monoclinic zirconia in P2_1/c, monoclinic, complex of Sc on the Zr site and a H interstitial, charge -1, spin 1/2, about C1 symmetry, nucleus: Zr with 7 O at 2.04 to 2.29 Å, 3.39 Å from the atom with the most spin / DD-PBE0 on HSE06 geometries (remark: hardly checked against measurements for such a metal; this charge is never the stable one; the orbital term is left out, and may be large; the isotropic part lacks core polarization) / axial ⁹¹Zr hyperfine coupling b (A∥ = a + 2b): -1.66 MHz
ordered Hf0.5Zr0.5O2 in Pc, monoclinic, complex of Ga on the Hf site and N on the O site, polar orthorhombic phase, Hf and Zr in alternate (001) planes, charge +3, spin 1/2, on the O site with 1 Hf and 2 Zr at a mean 2.11 Å, about C1 symmetry, nucleus: Zr with 7 O at 2.03 to 2.36 Å, 3.31 Å from the atom with the most spin / PBEsol on HSE06 geometries (remark: the isotropic part lacks core polarization) / axial ⁹¹Zr hyperfine coupling b (A∥ = a + 2b): -2.22 MHz